[r2SCAN+rVV10] monoclinic Cs3LuO3 (#12): magnetization M = 0.00 μB per atom
[r2SCAN meta-GGA] hexagonal BaCu (#194): magnetization M = 0.00 μB per atom
[r2SCAN+U] uvarovite (Ca3Cr2Si3O12): density ρ = 3.84 g/cm3, E_hull (compound itself excluded from the hull) = -31 meV/atom; vs measured: density 3.848 g/cm³ (uvarovite, X-ray density)
[r2SCAN meta-GGA] tetragonal KBa2Te2 (#129) (remark: the magnetic order is undecided): magnetization M = 0.04 μB per atom
[r2SCAN meta-GGA] trigonal Cu6NiS7 (#156): largest atomic magnetic moment = 1.05 μB, μ_0M_s = 0.00 T, abs((N_↑ − N_↓)/(N_↑ + N_↓)) at EF = 0.0 %, E(lowest non-FM order) − E(FM) = -11 meV per magnetic atom
[r2SCAN meta-GGA] K2Fe4O7 (P-31m): density ρ = 4.29 g/cm3
[r2SCAN meta-GGA] trigonal NiTe3 (#164), NSP calculation: computed bandgap = 0.00 eV
[r2SCAN+U] tetragonal NiOsO4 (#109): density ρ = 8.30 g/cm3, density of states at the Fermi level = 0.192 per eV per atom
[r2SCAN meta-GGA] hexagonal LuCdAl (#187): shear modulus of elasticity = 51 GPa, elastic modulus = 125 GPa
[r2SCAN meta-GGA] Ba2VMoO6 (Fm-3m): magnetization M = 0.00 μB per atom
[r2SCAN+U] Cs2MnO3 (Imma): V/N = 21.0 Å3/atom
[DFT (PBE)] MgOs3B4 (Cmcm): E_form = -0.22 eV per atom
[r2SCAN meta-GGA] tetragonal BaMn2N2 (#119): computed bandgap = 0.00 eV
[HSE06 hybrid DFT] BeSiN2 (Pmc21): computed bandgap = 5.62 eV
[r2SCAN meta-GGA] hexagonal YMn2Co3 (#191): V/N = 14.9 Å3/atom
[DD-r2SCANH with spin-orbit coupling] tetragonal CuHgPS4 (#82): computed bandgap = 1.93 eV